Calculated properties

formula & space group & theory & remark & total magnetic moment per atom [μB per atom] \\
\hline
Au3 La1 & P6$_3$/mmc, #194 & r2SCAN+rVV10 & - & 0.00 \\
BaMgSe2 & Cmc21 & r2SCAN+rVV10 & - & 0.00 \\
La6 Th1 Y1 & Fm-3m, #225 & r²SCAN & - & 0.00 \\
Mn3 S2 Se1 & Immm, #71 & r2SCAN+rVV10 & - & 0.00 \\
C1 Ru1 Tc2 & P6$_3$/mmc, #194 & r²SCAN & - & 0.00 \\
Li1 Nb2 Pd2 & I4/mmm, #139 & r²SCAN & - & 0.00 \\
In4V2O7 & P-3m1 & r2SCAN+rVV10 & - & 0.00 \\
I1 O2 Ta1 & Cmcm, #63 & r2SCAN+D4 & - & 0.00 \\
F3 K1 & I4/mcm, #140 & HSE & - & 0.00 \\
Th3AlN & Cmcm & r²SCAN & - & 0.00 \\
Al1 Ba1 F6 K1 & F-43m, #216 & r²SCAN & - & 0.00 \\
Hf2TiGeO8 & I-4 & r2SCAN+rVV10 & - & 0.00 \\
Ge1 H1 La1 Ru1 & P4/nmm, #129 & r²SCAN & - & 0.00 \\
Ba1 Ga1 H1 Pb1 & P3m1, #156 & r2SCAN+rVV10 & - & 0.00 \\
Li4P & I41/amd & r²SCAN & - & 0.17 \\
F5 Li2 Mn1 & C2/c, #15 & r2SCAN+U & - & 0.00 \\
Na2(NO3)I & R32 & r²SCAN & - & 0.00 \\
wurtzite ZnSe & P6$_3$mc, #186 & r²SCAN & - & 0.00 \\
Rh1 Ti1 Zr1 & I4mm, #107 & r2SCAN+rVV10 & - & 0.00 \\
BeB2C2 & I4/mcm & GGA-PBE & - & 0.00 \\
F1 Sn1 Y1 & P4/nmm, #129 & GGA-PBEsol & - & 0.00 \\
Mn3Ge2Te5 & P-3m1 & r2SCAN+rVV10 & - & 0.00 \\
Cl1 Ga2 H1 Te2 & Cm, #8 & rev-vdW-DF2 & - & 0.00 \\
Cu1 Li2 Rh1 & P-6m2, #187 & r²SCAN & the magnetic order is undecided & 0.05 \\
Be7 Cu1 Os2 Si2 & R3m, #160 & r²SCAN & - & 0.00 \\
KVMoO6 & P-1 & r²SCAN & - & 0.00 \\
Bi2 I1 Se1 & R-3m, #166 & rev-vdW-DF2 & - & 0.00 \\
ErBiO3 & R3c & r²SCAN & 4f moments left out & 0.00 \\
NaCl-type YAs & - & r2SCAN+rVV10 & - & 0.00 \\
Cl6 Ra1 Ru1 & R-3m, #166 & r2SCAN+rVV10 & - & 0.00 \\
MgMn2Sb2 & P-3m1 & r2SCAN+rVV10 & - & 0.00 \\
Cd2 I1 P2 Sb1 & C2/c, #15 & r2SCAN+rVV10 & - & 0.00 \\